- trigonal HfSe$_2$(0001)/monoclinic PbTi$_3$O$_7$(001) heterostructure: r2SCAN+rVV10 with HSE06 band edges valence offset (film less substrate) 0.44 eV, conduction offset (film less substrate) -1.85 eV
- tetragonal CdSnAs$_2$(110)/tetragonal AlInAs$_2$(112) [zincblende (110)] heterostructure, coincidence cell 2: HSE (remark: not checked against measurements) valence offset (film less substrate) 0.26 eV, conduction offset (film less substrate) -0.97 eV
- brownmillerite Ba$_2$In$_2$O$_5$(100)/orthorhombic CaBr$_2$(010) heterostructure: r2SCAN+rVV10 with HSE06 band edges valence offset (film less substrate) 0.87 eV, conduction offset (film less substrate) -2.84 eV
- P-4m2 AlGaAs2(100) [zincblende (110)] on P-4m2 InGaAs2(100) [zincblende (110)]: r2SCAN+rVV10 (remark: not checked against measurements) valence offset (film less substrate) -0.40 eV, conduction offset (film less substrate) 0.73 eV
- cubic CdTe(100)/γ-AgI(100) heterostructure, coincidence cell 2: r2SCAN+rVV10 (remark: not checked against measurements) valence offset (film less substrate) -0.29 eV, conduction offset (film less substrate) -0.91 eV
- R-3m CuAlO2(01-12) on I4/mmm Ba2ZrO4(001): r2SCAN+rVV10 with HSE06 band edges valence offset (film less substrate) 1.45 eV, conduction offset (film less substrate) 0.33 eV
- orthorhombic GeS(100)/trigonal HfSe$_2$(0001) heterostructure: r2SCAN+rVV10 with HSE06 band edges valence offset (film less substrate) 0.61 eV, conduction offset (film less substrate) 1.30 eV
- tetragonal Pb$_2$ZrTiO$_6$(110) [perovskite (100)]/cubic MgS(100) heterostructure: r2SCAN+rVV10 with HSE06 band edges valence offset (film less substrate) -0.77 eV
- rhombohedral CdCN$_2$(11$\bar{2}$0)/cubic Na$_2$S(110) heterostructure: r2SCAN+rVV10 with HSE06 band edges valence offset (film less substrate) 0.17 eV, conduction offset (film less substrate) 0.19 eV
- P42/m PdS(001) on F-43m SiC(110): r2SCAN+rVV10 with HSE06 band edges valence offset (film less substrate) 0.44 eV, conduction offset (film less substrate) -0.91 eV
- Immm Na2PtO2(001) on P2/c MgWO4(010): r2SCAN+rVV10 with HSE06 band edges valence offset (film less substrate) 2.44 eV, conduction offset (film less substrate) 0.82 eV
- tetragonal CuGaS$_2$(110)/cubic BeSe(110) heterostructure: r2SCAN+rVV10 with dielectric-dependent hybrid r2SCAN band edges valence offset (film less substrate) 0.71 eV